Q: What does r2SCAN+U give for K3Ca2VF9 in P-3m1?
A: The on-site magnetic moment m_V is 2.26 μB.

Task: estimate the DFT (r2SCAN) result for monoclinic Lu2O3.
Answer: Lu 5d PDOS per atom integrated over occupied states 1.2, DOS-weighted average of E − E_VBM over occupied Lu 5d states -2.68 eV, Lu 4f PDOS per atom integrated over occupied states 14, DOS-weighted average of E − E_VBM over occupied Lu 4f states -1.75 eV, O 2p PDOS per atom integrated over occupied states 4.9 and DOS-weighted average of E − E_VBM over occupied O 2p states -2.09 eV